Computed values

HSE06 on r2SCAN geometries gives an O atom (bonded to 1 In and 2 Zn; 3.56 Å from the defect) at interstitial H (charge -1; as a hydroxyl; nearest metals Ga at 2.5 Å, Ga at 2.7 Å, In at 2.7 Å, Ga at 3.3 Å and Zn at 3.3 Å) in amorphous InGaZnO4 of low density (5.24 g/cm³) (remark: such values missed their lab check; a learned potential made the glass; metals trap two of the electrons, and in HSE06 such forms are almost never as stable as charge +1; includes a lasting rearrangement of the glass) a quadrupole coupling C_Q of ¹⁷O of 4.11 MHz.